- bare (101) surface of anatase TiO₂, Si atom (in SiH2; bonded to 2 H, and to 2 O of the surface) of the adsorbed product of the step SiH3* → SiH2* + H* (earlier: SiH3(NiPr2) dissociates at its bond to NiPr2), coverage 0.86 per nm²: r2SCAN ΔSCF on r2SCAN+rVV10 geometries (remark: not checked against measurements; the product may have lower forms) core-level Si 2p3/2 binding-energy shift (relative to Si bonded to 3 H and N in gaseous SiH3(NiPr2)) 0.59 eV, initial-state part of the Si 2p3/2 shift (relative to Si bonded to 3 H and N in gaseous SiH3(NiPr2)) 1.95 eV, final-state (screening) part of the Si 2p3/2 shift (relative to Si bonded to 3 H and N in gaseous SiH3(NiPr2)) -1.36 eV